DFT results

Compound	Symmetry	Case	Method	Remark	Defect formation enthalpy ΔHf [eV]
CuSO3	C2/m, no. 12	neutral Va_{O} defect (3-fold site), 30-atom cell, from the pure elements	r2SCAN+D3(BJ)	doubtful: it includes the strain energy of another functional's geometry	2.78
ordered IrGa0.2Al0.8	P4/mmm, no. 123	neutral Va_{Ir} defect (site 1 of 3), 40-atom cell, from the pure elements	r2SCAN+D3(BJ)-ATM	-	1.56
Ti2Pt9In	P4/mmm, no. 123	neutral Va_{Ti} defect, 24-atom cell, from the pure elements	HSE06	doubtful: it includes the strain energy of another functional's geometry	5.02
Ca2MgCu2	P-3m1	neutral N interstitial, 30-atom cell, from the pure elements	PBEsol	doubtful	-1.57
HfZr2Pd4As4	P1, no. 1	neutral Va_{Zr} defect (5-fold site), 33-atom cell, from the pure elements	r2SCAN	-	3.43
Y2Pd6B	Fm-3m, no. 225	neutral Pd_{Y} defect, 36-atom cell, from the pure elements	HSE06	doubtful: it includes the strain energy of another functional's geometry	2.12
In3GaAl4N8	P-4	neutral Ga-on-In antisite (site 2 of 2), 32-atom cell, from the pure elements	PBEsol	-	-1.06
ordered LaZn2Sn0.5Ge1.5	P-4m2, no. 115	neutral Va_{Ge} defect (5-fold site), 30-atom cell, from the pure elements	PBEsol	-	0.02
Ca6MgGa	I4/mmm, no. 139	neutral Ca_{i} defect, 32-atom cell, from the pure elements	MACE-MPA-0 (machine-learned potential)	doubtful: a label or description may not fit the structure that was computed	0.88
TaW3Se5Te3	P3m1, no. 156	neutral Se_{i} defect, 48-atom cell, from the pure elements	rVV10	-	3.05
Fe2AlSi	Pm-3m, no. 221	neutral Va_{Fe} defect, 32-atom cell, from the pure elements	PET-OMat-S (machine-learned potential)	-	1.32
PtGaSi	P4/nmm, no. 129	neutral Si_{Ga} defect, 24-atom cell, from the pure elements	MS0	doubtful: it includes the strain energy of another functional's geometry	0.51